formula, space group, theory, result
Na2LiBiBr6, R3, r²SCAN+rVV10, Li–Br nearest-neighbor distance 2.71 Å; Bi–Br nearest-neighbor distance 2.85 Å; Na–Br nearest-neighbor distance 2.90 Å
cubic Mg6HfS8, Fm-3m, r²SCAN, energy above the hull (EAH) 10 meV per atom; cohesive energy per atom 4.38 eV atom⁻¹; density ρ 3.40 g cm⁻³; spin-orbit-corrected formation energy per atom -1.692 eV atom⁻¹
tetragonal Li3Ba2CdBi4, P-4m2, r²SCAN+rVV10, density of states at the Fermi level 0.081 per eV per atom
trigonal Ag2ScAlO4, P-3m1, r²SCAN, atomic volume 12.4 Å³/atom
hexagonal ZrPdZn4, P6/mmm, r²SCAN, reflection dip wavelength λ_dip 480 nm; dip reflectance 43 %
orthorhombic La3Sn2O, Pnma, r²SCAN, formation enthalpy -1.62 eV atom⁻¹
tetragonal La2MgCoAl, P4/mmm, r²SCAN, atomic volume 26.6 Å³/atom
SrIrP, P213, r²SCAN, density of states at the Fermi level 0.21 per eV per atom